First-principles data

compound & symmetry & system & functional & remark & result \\
\hline
Cu2 Hg1 Se4 Si1 & I$\bar{4}$2m & - & MS2 & - & calculated band gap 0.2 eV \\
In4 N1 P2 Sb1 & P3m1 & - & LDA & - & E$_{form}$ 0.0 eV/atom \\
Cs1 Ge1 Sb1 & P3m1 & - & PET-MAD-S 1.6+D3(BJ) (machine-learned potential) & - & frequency of the lowest Γ-point optical mode (negative values denote imaginary frequencies) 61.08 cm^-1 \\
lithium scandium bismuth telluride Li$_2$ScBiTe$_4$ & P2/m & - & optB88-vdW & doubtful: it includes the strain energy of another functional's geometry & E$_{form}$ -0.9 eV/atom \\
HfTiSi2S8 & I-4m2 & -1.5% uniaxial strain along [100] & PBEsol & - & atomic volume 19 Å^3/atom \\
F4 Ge1 Mg1 & Amm2 & - & PET-MAD-S 1.6 (machine-learned potential) & - & E$_{form}$ -2.8 eV/atom \\
B1 Se1 & Fmm2 & - & HSE06+D3 & - & frequency of the lowest Γ-point optical mode (negative values denote imaginary frequencies) 125.3 cm^-1 \\
Sr3SbBr3 & Pm-3m & on the lattice of Sr3AsBr3 & TASK & - & calculated direct band gap 2.560 eV \\